- Zr2Zn3Si [Pmm2]: DFT (r2SCAN) heat of formation -0.5 eV per atom
- ZrTiNb<sub>2</sub>N<sub>4</sub> [Pmm2]: vdW-DF3-opt1 (remark: doubtful: it includes the strain energy of another functional's geometry) heat of formation -1.7 eV per atom
- B<sub>4</sub>N<sub>2</sub>PAs [R3m]: DFT (LDA) (remark: doubtful: it includes the strain energy of another functional's geometry) heat of formation -0.3 eV per atom
- ScNiGe [P63mc]: DFT-PBEsol heat of formation -0.8 eV per atom
- Mg<sub>6</sub>Pd<sub>2</sub>Zn [P-3m1]: optB88-vdW (remark: doubtful: it includes the strain energy of another functional's geometry) heat of formation -0.4 eV per atom
- Zn<sub>4</sub>SSe<sub>2</sub>Te [Amm2]: rev-vdW-DF2 (remark: doubtful: it includes the strain energy of another functional's geometry) heat of formation -0.6 eV per atom
- MoZnAl2 [I-4m2]: r2SCAN+rVV10 heat of formation -0.3 eV per atom
- SrLa<sub>2</sub>SnO<sub>6</sub> [R-3]: DFT-PBEsol heat of formation -2.8 eV per atom